crystal & symmetry & system & theory & result \\
\hline
Zr5C4N & R-3m & (10-110) surface, ending in Zr5C4N over Zr5C4N & r2SCAN meta-GGA & out-of-plane displacement of outer carbon atoms (positive away from the slab centre) -0.01 Å; out-of-plane displacement of outer nitrogen atoms (positive away from the slab centre) -0.10 Å \\
(100) La₃Ni₄Ge₄ surface & #71 & top layer La₃Ni₄Ge₄, then La₃Ni₄Ge₄ & r2SCAN meta-GGA & out-of-plane displacement of outer lanthanum atoms (positive away from the slab centre) -0.13 Å \\
(11-20) MgCd₄S₅ surface & #160 & top layer MgCd₄S₅, then MgCd₄S₅ & r²SCAN+rVV10 & out-of-plane displacement of outer cadmium atoms (positive away from the slab centre) -0.42 Å; out-of-plane displacement of outer magnesium atoms (positive away from the slab centre) -0.45 Å \\
(120) SrCu₃O₄ surface & #65 & top layer SrCu₃O₄, then SrCu₃O₄ & r2SCAN meta-GGA & out-of-plane displacement of outer oxygen atoms (positive away from the slab centre) -0.01 Å; out-of-plane displacement of outer copper atoms (positive away from the slab centre) -0.03 Å; out-of-plane displacement of outer strontium atoms (positive away from the slab centre) -0.12 Å \\
(103) PuPd₂Si₂ surface & #139 & top layer Pd, then Si & r2SCAN meta-GGA & out-of-plane displacement of outer palladium atoms (positive away from the slab centre) -0.28 Å \\
(10-11) HoB₂ surface & #191 & top layer B, then Ho & r2SCAN meta-GGA & out-of-plane displacement of outer boron atoms (positive away from the slab centre) -0.30 Å \\
CHKN2 & P212121 & (001) surface, ending in H (out of CNH) over N, KC, N, K, N, CN (out of CNH) and H & r²SCAN+rVV10 & out-of-plane displacement of outer hydrogen atoms (positive away from the slab centre) -1.63 Å \\
(100) CsCl-type BaTe surface & - & top layer half a layer of Te, then Ba & r²SCAN+rVV10 & out-of-plane displacement of outer tellurium atoms (positive away from the slab centre) -0.33 Å \\